Computed values

According to r2SCAN + SOC, rutile-type IrO$_{2}$ (remark: not checked against measurements) has a Fermi surface area (both spin channels included) of 21.2 Å⁻², a mean Fermi velocity v$_{F}$ of 3.16 ×10⁵ m/s and an electronic density of states at the Fermi energy, N(E$_{F}$) of 0.464 states/(eV atom).

According to HISS, self-trapped holes (a peroxide at charge +2) in amorphous In-Ga-Zn oxide (In:Ga:Zn = 1:3:6) (on atoms within a few Å of an O site at the top of the valence band, originally bonded to Zn at 1.93 Å, Zn at 2.02 Å, Zn at 2.03 Å, Zn at 2.13 Å) (remark: a learned potential made the glass; not checked against measurements, and a related check on crystals missed; a single hole may be bound too weakly; one site in one model; includes a lasting rearrangement of the glass; a lower form of another sort isn't counted) has an E$_{c}$ − ε(2+/+) of 1.55 eV, an E$_{c}$ − ε(+/0) of 2.35 eV, an ε(2+/+) − E$_{v}$ of 1.99 eV and an ε(+/0) − E$_{v}$ of 1.19 eV.

At the PBE0-D3(BJ) level, gaseous BMe(NH2)2 shows a permanent electric dipole moment of 1.03 D, a highest occupied molecular orbital eigenvalue, ε$_{HOMO}$ of -6.82 eV, a theoretical HOMO–LUMO gap of 6.55 eV, an E$_{ZPE}$ of 248.9 kJ/mol, a standard molar entropy at 298 K of 304 J/(mol K) and a harmonic frequency of the strongest IR band of 371 cm^-1.

At the harmonic transition-state theory on r2SCAN+rVV10//rev-vdW-DF2 level, the reaction CH3CH2CH2CH* → CH3CH2CH2C* + H* on Al/Rh-terminated RhAl(110) (remark: the same calculation in rev-vdW-DF2 missed its lab check on barriers) shows a log10 of the forward rate constant in s⁻¹ at 200 °C of 7.9, a log10 of the forward rate constant in s⁻¹ at 300 °C of 8.9, a log10 of the forward rate constant in s⁻¹ at 400 °C of 9.6 and a log10 of the reverse rate constant in s⁻¹ at 300 °C, per site at unit coverages of 5.3.

At the ωB97M-V//ωB97X-D3(BJ) level, the gas-phase silylation CoCl2 + SiH4 → Co(SiH3)Cl + HCl (remark: not checked against measurements) shows an enthalpy change of the reaction at 298 K of 142.9 kJ/mol, a Δ$_{r}$G(100 °C, 1 bar) of 135.9 kJ/mol, a Δ$_{r}$G(200 °C, 1 bar) of 133.8 kJ/mol, a Δ$_{r}$G(300 °C, 1 bar) of 131.7 kJ/mol and a Δ$_{r}$G(400 °C, 1 bar) of 129.4 kJ/mol.

At the RPBE level, a silicon dangling bond back-bonded to one oxygen and two germanium atoms near the interface of HfO$_{2}$/SiO$_{2}$ on Si$_{0.75}$Ge$_{0.25}$(001) biaxially strained to match silicon (0.4 Å into the Si0.75Ge0.25 from interface 4, the lower (001) face of Si0.75Ge0.25 against SiO2, total charge 0, reaction: among the atoms of Si• + H2S, a step that breaks Hf-S and forms Si-S and Hf-H) (remark: one path at one site in one model; not checked against measurements) shows an E$_{IS}$ − E(DB⁰) − E(H$_{2}$S, gas) of 0.26 eV and an energy of the final state with respect to the neutral dangling bond plus free H$_{2}$S of 0.58 eV.

According to r2SCAN+rVV10, a defect-free Si-O bonding site near the interface of an a-SiO$_{2}$ film on a-InGaZnO$_{4}$ (model 2) (2.1 Å into the amorphous SiO2 from interface 1, total charge 0, reaction: Si-O + a free H atom → Si• + H-O) (remark: one path at one site in one model; an end point may not be fully relaxed; the path dips below its end; not checked against measurements) has an energy of reaction (final minus initial state) of 0.40 eV.

According to DD-r2SCAN, an interstitial boron atom in baddeleyite-type HfO$_{2}$ (N↑ − N↓ equivalent to 0 μB at q = -1 and 1 μB at q = -2) (remark: a lower electronic state was found; one charge is never the lowest (negative U); the host also self-traps holes; such values missed their lab check) has a full width at half maximum of the emission band at 0 K for hole capture at charge -2 of 0.57 eV.

According to LDA, rutile TiO$_{2}$ codoped with 1 Ca_Ti and 2 F_O per 8 f.u. (lowest-energy arrangement identified, unstressed, P1, a ≤ b in the ideal rutile setting, single-domain constant-strain response at 0 K) (remark: the same calculation in r2SCAN+rVV10 missed its lab check; the cell is polar, so this may be a frozen ferroelectric's response; undoped rutile TiO2 comes out much too soft) has a mean static relative permittivity of 62.8, an a-axis static dielectric constant of 63.6, a static ε$_{r}$ along b of 60.8 and a static dielectric constant along c of 64.1.

According to HSE06 on r2SCAN geometries, an In atom (bonded to 6 O; 2.72 Å from the defect) at interstitial H (charge -1; as a hydroxyl; nearest metals In at 2.6 Å, Zn at 2.6 Å, In at 2.7 Å, In at 2.8 Å and Zn at 2.9 Å) in In-Ga-Zn oxide (amorphous, 10:1:1 metal atomic ratio) (remark: such values missed their lab check, which had only other elements; a learned potential made the glass; it may ionize in a larger cell; metals trap two of the electrons, and in HSE06 such forms are almost never as stable as charge +1) has a nuclear quadrupole interaction constant C_Q(¹¹⁵In) of 191 MHz.

According to detailed balance with unit sticking on rev-vdW-DF2, Mo(110) with adsorbed CH$_{3}$I (remark: this method missed its lab check on binding energies) has a log10(k$_{des}$/s⁻¹) at 200 °C of 2.0, a log10(k$_{des}$/s⁻¹) at 300 °C of 4.2 and a log10(k$_{des}$/s⁻¹) at 400 °C of 5.7.

According to PBEsol ΔSCF on r2SCAN+rVV10 geometries, a C atom (bonded to 2 H and 2 C; one of 2 alike) of gaseous butane (isolated molecule) has an E$_{B}$(C 1s) (E$_{vac}$ = 0, calibrated to one experimental line) of 290.55 eV and a carbon 1s core-electron binding energy shift (ΔCEBE) from C bonded to 4 H in gaseous CH$_{4}$ of -0.29 eV.